A Cl atom (bonded to 2 La of the surface; accepting 3 H bonds from O) of reacted SiMe3Cl (split into C3H9Si (on O) and Cl (on La)) on hydroxylated (0001) surface of hexagonal La2O3 with 10.0 OH groups per nm² (at a coverage of 0.83/nm²) was studied in r2SCAN ΔSCF on r2SCAN+rVV10 geometries (remark: not checked against measurements; one of several forms of this termination; the surface is metastable, as it has a lower form; other products may be lower), where its initial-state part of the Cl 2p3/2 shift (relative to Cl bonded to Si in gaseous SiMe3Cl) equals -2.37 eV.
A Cl atom (bonded to Ta; Cl-Ta 2.30 Å) of intact adsorbed TaCl5 on pristine p(2×2)-reconstructed Si(100) with buckled dimers (at a coverage of 0.85/nm²) was studied in r2SCAN ΔSCF on r2SCAN+rVV10 geometries (remark: not checked against measurements; partly dissociated, with a bond stretched by over 18%; at best metastable, as a reacted form is lower), where its initial-state contribution to the Cl 2p3/2 core-level shift relative to Cl bonded to Ta in gaseous TaCl5, a mean over 5 such atoms equals 0.20 eV.
A Cl atom (bonded to Si) of intact adsorbed SiMeCl3 on bare Mo(110) (coverage 0.89 per nm²) was studied in r2SCAN ΔSCF on r2SCAN+rVV10 geometries (remark: not checked against measurements; at best metastable, as a reacted form is lower), where its initial-state part of the Cl 2p3/2 shift (relative to Cl bonded to Si in gaseous SiMeCl3, after adding the adsorbate-free surface's work function) equals 1.15 eV.
Within r2SCAN ΔSCF on r2SCAN+rVV10 geometries, a Cl atom (bonded to W; one of 2 alike) of intact adsorbed WCl6 on adsorbate-free Rh (111) facet (at a coverage of 1.01/nm²) (remark: not checked against measurements; at best metastable, as a reacted form is lower) is found to have a Cl 2p3/2 BE shift, initial-state part (adsorbate-free surface WF added, reference: Cl bonded to W in gas-phase WCl6) of -1.13 eV.